Computed values

reaction Ru(MeCp)2(g) + CH3CH(CH3)OH(g) → Ru(s) + CH3C(CH3)O(g) + 4 CH3CCH(g) by ωB97M(2) with measured sublimation enthalpies (remark: the same calculation in ωB97M-V missed its lab check) => ΔrH(298 K) 7.24 eV
balanced reaction RhF6(g) + 3 Al(CH3)3(g) ⟶ Rh(s) + 6 CH3(g) + 3 Al(CH3)F2(g) by ωB97M-V with measured sublimation enthalpies (remark: this method missed its lab check) => ΔrH(298 K) -8.33 eV
the reaction Mo(N(CH3)2)4(g) + Si2H6(g) → MoSi2(s) + 4 CH3NCH2(g) + 5 H2(g) by CCSD(T) with measured sublimation enthalpies and rev-vdW-DF2's formation energy of the solid => ΔrH(298 K) -0.19 eV
overall reaction MoOCl3(g) + (3/2) CH3OH(g) → Mo(s) + (3/2) HCHO(g) + (1/2) O2(g) + 3 HCl(g) by ωB97M-V with measured sublimation enthalpies (remark: this method missed its lab check) => ΔrH(298 K) 3.07 eV
the reaction Ir(MeCp)(chd)(g) + 41/3 O2(g) → Ir(s) + 12 CO2(g) + 25/6 H2(g) + 10/3 H2O(g), chd: 1,3-cyclohexadiene by ωB97M(2) with measured sublimation enthalpies (remark: the same calculation in ωB97M-V missed its lab check) => ΔrH(298 K) -57.73 eV
reaction 1/2 [NiCl2]2(g) + 6 SiH2I2(g) → NiSi2(s) + 3 SiI4(g) + SiCl2(g) + 6 H2(g) by ωB97M(2) with measured sublimation enthalpies and rev-vdW-DF2's formation energy of the solid (remark: the same calculation in ωB97M-V missed its lab check) => ΔrH(298 K) -1.76 eV
W(CO)6(g) + Si2H6(g) → WSi2(s) + 6 CO(g) + 3 H2(g) by ωB97M-V with measured sublimation enthalpies and rev-vdW-DF2's formation energy of the solid (remark: this method missed its lab check) => ΔrH(298 K) 0.80 eV